DFT results

According to LAK on r²SCAN geometries, a Ga atom (bonded to 4 O; 2.80 Å from the defect) at interstitial H (charge -1; as a hydroxyl; nearest metals Zn at 2.4 Å, Zn at 2.4 Å, Zn at 2.6 Å, Ga at 2.7 Å and Ga at 2.8 Å) in amorphous InGaZnO_x (In/Ga/Zn molar ratio 1/3/6) (remark: such values missed their lab check; a learned potential made the glass; metals trap two of the electrons, and in HSE06 such forms are almost never as stable as charge +1; includes a lasting rearrangement of the glass) has a NQCC C_Q for Ga-71 of 16.9 MHz. At the LDA level, tetragonal (P42/nmc) ZrO2 with Te on 3.12% of the cation sites (stress-free, one quasi-random Zr31TeO64 cell) (remark: not checked against measurements) shows a min(a_pc, b_pc, c_pc) of 5.039 angstrom, an intermediate pseudocubic lattice constant of 5.039 angstrom and a longest pseudocubic axis of 5.116 angstrom. According to r2SCAN, an O atom (bonded to 3 In and 1 Zn; to 3 In without the defect; 3.63 Å from the defect) at an O vacancy holding one H (charge +1; as H on metal; the missing O was bonded to 2 In, 1 Ga and 1 Zn; nearest metals Ga at 2.0 Å, In at 2.3 Å, In at 2.5 Å, Zn at 2.5 Å and In at 3.4 Å) in amorphous In-Ga-Zn oxide (In:Ga:Zn = 5:1:3) (remark: not checked against measurements; a learned potential made the glass; without the cell's charged background, about 0.2 eV higher per unit of positive charge; with the core hole its sign may differ) has an initial-state chemical shift of the O 1s binding energy from its mean in the defect-free film of -0.53 eV and an O 1s binding energy shift in the initial-state approximation, relative to the same atom without the defect of 0.27 eV. According to r²SCAN-D4//ωB97X-D3(BJ), the gas-phase dissociative electron attachment e⁻ + Zr(MeCp)2 → Zr(MeCp) + MeCp⁻ (remark: not checked against measurements; a ground state's spin is unsure) has a 0 K thermochemical limit for the reaction of 3.00 eV.